interstitial Zn near the amorphous-SiO2-on-amorphous-InGaZnO4 interface (model 2), on the a-SiO2 side, 0.7 Å from interface 1, bonds to O: 4 at charge +2, 4 at charge 0 by HISS (remark: one site in one model; one charge is only metastable; includes a wider rearrangement of the stack; the same calculation in HSE06 missed its lab check) -> (+2/+1) charge transition level above the VBM of amorphous InGaZnO4 3.90 eV